Calculated properties

Q: What does RPBE give for a 6-atom Nb cluster on Ru(0001) (lowest form found, unreacted with the surface) (remark: the same calculation in r2SCAN+rVV10 missed its lab check; a larger cell may hold a lower, longer shape)?
A: The binding energy per atom against isolated adatoms (positive if bound) is -0.17 eV, the energy to detach one atom as an isolated adatom is -0.28 eV, the energy per atom relative to the bulk metal is 0.17 eV, the binding energy per atom against free atoms (positive if bound) is 6.22 eV, the energy to split into adsorbed clusters of 4 and 2 atoms is -0.33 eV and the energy to split into adsorbed clusters of 3 and 3 atoms is -0.59 eV.

Task: estimate the r²SCAN result for a Zn atom (bonded to 5 O; 2.13 Å from the defect) at an O vacancy (charge +2; the missing O was bonded to 1 In, 1 Ga and 2 Zn; nearest metals Zn at 2.0 Å, Ga at 2.1 Å, Zn at 2.1 Å, In at 2.9 Å and Zn at 3.1 Å) in low-density a-InGaZnO4 model with ρ = 4.75 g·cm⁻³ (remark: such values missed their lab check; a learned potential made the glass).
Answer: quadrupole coupling C_Q of ⁶⁷Zn -24.7 MHz and field-gradient asymmetry η 0.23

Q: What does r2SCAN+rVV10 give for the reaction Ru(chd)(CO)3 → Ru(chd)(CO)2* + CO (Ru(chd)(CO)3 = tricarbonyl(1,3-cyclohexadiene)ruthenium) at a full inhibitor layer of bis(dimethylamino)dimethylsilane (bound by SiMe2(NMe2)2 + H* → SiC4H12N* + C2H7N; 0.7 per nm²) on methylated amorphous SiO2 (a model of SiOCH), with 2.8 Si-CH3 and 1.4 OH per nm² (1.45 nm² cell) (remark: not checked against measurements; a spectator ligand has slipped on or left its metal; from a constrained structure, not a true saddle; one patch of a glass that a learned potential made; the constraint may raise the top; the slab may have a lower form; the true top may be higher)?
A: The transition-state energy (relative to the separated reactants) is 1.75 eV, the activation barrier (from the adsorbed state) is 2.38 eV and the shift of the transition-state energy by the inhibitor (inhibited less uninhibited surface, each at its best site) is 0.83 eV.

Task: estimate the r2SCAN+rVV10 result for an unsupported (101) nanosheet comprising 8 cationic layers of orthorhombic Pca21-HfO2 (polar axis [001], NH occupying surface O sites at a coverage of 1 per 36 Å² on each face) (remark: not checked against measurements; it may have no barrier to the lower form; only metastable).
Answer: mean bond length of NH bound to 3 cations (at the polarization's positive face) 2.26 Å, mean Bader charge of NH bound to 3 cations (at the polarization's positive face) -1.19 e, mean bond length of O bound to 2 cations (at the polarization's positive face) 1.99 Å, mean Bader charge of O bound to 2 cations (at the polarization's positive face) -1.26 e, mean bond length of O bound to 3 cations (at the polarization's positive face) 2.12 Å and mean Bader charge of O bound to 3 cations (at the polarization's positive face) -1.32 e